Calculated properties

According to r2SCAN+rVV10, a gain peak (mostly the O-H stretch of hydrogen-bonded OH bonded to Hf and Si; the higher in wavenumber of 2 such) in the infrared difference spectrum (after less before, reacting groups only, field normal to the surface, 20 cm-1 line width) of the step O-H* + HfCl4 → O-HfCl3* + HCl on α-quartz SiO₂(101̄0), vicinal silanol density 7.6 nm⁻² (simulation cell of 1.3 nm²) (remark: not checked against measurements; the product may have lower forms) has an IR intensity increase ΔI per cell, as one line of the same peak height of 100 km/mol.